formula	system	theory	remark	net growth per cycle (GPC) of Hf at 400 °C [atoms/nm²]	net growth per cycle (GPC) of Si at 400 °C [atoms/nm²]
thermal HfSi ALD (HfF<sub>4</sub> → Si<sub>2</sub>H<sub>6</sub>) on the Si-terminated (210) face of HfSi (axis convention b < c < a)	doses: 10 Pa for 2 s then 100 Pa for 10 s, with 5 s purges	a mean-field microkinetic model on r2SCAN+rVV10//rev-vdW-DF2 (worse than guessing on published processes)	this model missed its lab check; some by-products' volatility is assumed; no growth of HfSi; that may be false, as this functional puts deposition too far uphill	0.00	0.00